Simulation summary

Task: estimate the DFT (r2SCAN) result for kappa-Fe3AlC.
Answer: calculated energy band gap 0.0 eV

Q: What does DFT (PBEsol) give for Mg5ZnO6 (Cmmm, No. 65)?
A: The hole effective mass m_h* harmonically averaged over directions is 0.824 m₀.

Q: What does PBE+D3(BJ) give for ordered SnS1.5Se0.5 (P3m1, No. 156) (at 1 GPa) (remark: doubtful)?
A: The static dielectric constant ε_0 is 17.

Task: estimate the PET-OMat-S (machine-learned potential) result for ZrC (Fm-3m) (on the lattice of TaC).
Answer: polycrystalline longitudinal sound velocity 9.577 km s⁻¹, v_t (polycrystal) 5.543 km s⁻¹ and elastic-constant Debye temperature T_D 818.2 K
In experiments on unstrained ZrC (NaCl type, Fm-3m), the Debye temperature is 649 K (calorimetric).

Task: estimate the PBE+D3 result for Mg3Al2O6 (R3m, No. 160) (-0.8% biaxial strain in the (0001) plane).
Answer: electron effective mass m* 0.36 m₀

Q: What does DFT (PBEsol) give for Mo3CrN4 (P-6m2, No. 187) (+0.8% biaxial strain in the (0001) plane)?
A: The electronic density of states near the Fermi level (within about 0.2 eV) is 0.524 states/eV per atom, the energy difference ΔE with respect to the unstrained lattice is 2.819 meV per atom and the mean biaxial stress (tension positive) is 5.691 GPa.

Task: estimate the HSE06@PBE result for ordered Sn0.5Si0.5O2 (P2, No. 3) (+1% biaxial strain in the (001) plane).
Answer: calculated energy band gap 4.4 eV

Q: What does DFT (PBEsol) give for PtGe (Pm-3m, No. 221)?
A: The electronic density of states near the Fermi level (within about 0.2 eV) is 0.501 states/eV per atom and the ⟨v_F⟩ is 7.601 10⁵ m/s.